Computed values

r2SCAN meta-GGA gives hexagonal B1 Pt2 Y1 (P6222, No. 180) a calculated density of 12.50 g/cc, an energy relative to competing phases of -83 meV per atom, a cohesive energy of 6.52 eV per atom and an electronic density of states at the Fermi level N(E_F) of 0.20 per eV per atom. DFT (PBE) predicts that orthorhombic In5 Lu3 (Cmcm, No. 63) has a calculated density of 9.11 g/cc, an energy relative to competing phases of 11 meV per atom, a cohesive energy of 3.37 eV per atom and an electronic density of states at the Fermi level N(E_F) of 0.47 per eV per atom. r2SCAN meta-GGA gives Ba2Sc3Rh9 (Immm) a calculated density of 8.40 g/cc, an energy relative to competing phases of 186 meV per atom, a cohesive energy of 5.05 eV per atom and an electronic density of states at the Fermi level N(E_F) of 0.88 per eV per atom. DFT (PBE) gives hexagonal Al1 Ba1 Si1 (P63/mmc, No. 194) a calculated density of 3.84 g/cc, an energy relative to competing phases of -33 meV per atom, a cohesive energy of 3.69 eV per atom and an electronic density of states at the Fermi level N(E_F) of 0.52 per eV per atom.